DFT results

Br1 Cl3 Ge4 O4 Zn2 in P1
functional: GAM
calculated band gap: 2.57 eV

P2 S6 Ti1 in R3, 2D slab, 1L
functional: r2SCAN+D3(BJ)
calculated band gap: 1.61 eV

Au2 Rh1 Zn3 in P4/mmm
functional: DFT-HSE06
calculated band gap: 0.00 eV

P1 Sc3 Te1 (010) surface in P21/m, 7.8-Å-thick slab
functional: TM
calculated band gap: 0.00 eV

barium thioaluminate, thin film exposing the (100) face, around 8 Å in thickness, indices relative to the ordered structure's axes, outermost S exchanged for Se
functional: TASK
calculated band gap: 5.12 eV

Ba1 Cu1 Sc1 Se3 in P21/m
functional: AM05+U
calculated band gap: 0.65 eV

BaAg2InSe4 in I-42m
functional: DFT-HSE06
calculated band gap: 0.00 eV

nickel(II) telluride (11-20) surface in R3m, 5.2-Å-thick slab
functional: r2SCAN+rVV10+SOC
calculated band gap: 0.00 eV

Al3 Ni1 Sc3 Si2, thin film exposing the (10-10) face, around 11 Å in thickness, indices relative to the ordered structure's axes, outermost Sc exchanged for Mg
functional: WC
calculated band gap: 0.00 eV

NaCl-type uranium monobismuthide
functional: DFT-HSE06
calculated band gap: 0.00 eV

Cu2 Mg1 S2 Se2 Si1 (110) surface in Fmm2, 11.0-Å-thick slab
functional: DFT-PBEsol
calculated band gap: 1.02 eV

Sr2Pd2Bi3, (100) film, about 11 Å thick (on the ordered crystal's own axes), with P for the outermost Bi
functional: DFT (LDA)
calculated band gap: 0.00 eV

zirconium disilicide in P21/m
functional: DFT (LDA)
calculated band gap: 0.00 eV
experiment: ZrSi2 (phase not stated): band gap 0 eV (metallic, no gap)

double perovskite Ca2AlNbO6 (010) surface, 10.8-Å-thick slab
functional: DFT-HSE06
calculated band gap: 4.45 eV

Pd1 Si1 Zr1 (10-10) surface in P-62m, 11.4-Å-thick slab
functional: DFT-HSE06
calculated band gap: 0.00 eV

Al2 Mg2 S3 Te2 in P-3m1, 2D slab, 1L
functional: HSE06+D3
calculated band gap: 3.24 eV

Co1 Ni2 V3 (110) surface in P4/mmm, 8.9-Å-thick slab
functional: HISS
calculated band gap: 0.00 eV

Ag6 In2 Ni3 in C2/m
functional: AM05
calculated band gap: 0.00 eV

Mg2 Se1 Te1 (110) surface in P4/mmm, 17.1-Å-thick slab
functional: HSEsol
calculated band gap: 1.67 eV

In2 Te1 (0001) surface in P-3m1, 22.1-Å-thick slab
functional: DFT-HSE06
calculated band gap: 0.00 eV

Ag1 Ga2 Pt1 Sr1 (100) surface in P4/nmm, 8.8-Å-thick slab
functional: r2SCAN+SOC
calculated band gap: 0.00 eV

Ag1 Cu7 in P4/mmm
functional: DFT (LDA)
calculated band gap: 0.00 eV

Ag5 Cu1 in Cm
functional: DFT-HSE06
calculated band gap: 0.00 eV

Ca1 Ir2 Zn4 (101) surface in I4/mmm, 12.3-Å-thick slab
functional: DFT-HSE06
calculated band gap: 0.00 eV

Nb8 Ni1 (100) surface in I4/mmm, 9.6-Å-thick slab
functional: HISS
calculated band gap: 0.00 eV

Pd5 Sn1 (010) surface in C2/m, 8.0-Å-thick slab
functional: HSE12
calculated band gap: 0.00 eV

Hf3ZnO in Cmcm, (110) surface, 9.6 Å film
functional: DFT-HSE06
calculated band gap: 0.00 eV

VRuRhZn in F-43m, (110) surface, 6.3 Å film
functional: HISS+SOC
calculated band gap: 0.00 eV

Cu6BiAsS8 in F-43m
functional: optB86b-vdW
calculated band gap: 0.00 eV

Co1 Rh1 Sn1 Zn1 (110) surface in F-43m, 8.6-Å-thick slab
functional: HISS
calculated band gap: 0.00 eV

Ag1 O4 V1 Zn1 (100) surface in I-4, 7.6-Å-thick slab
functional: DFT-PBEsol
calculated band gap: 2.03 eV

Al1 Ga1 Nb2 O8 in Cm
functional: mBJ
calculated band gap: 4.38 eV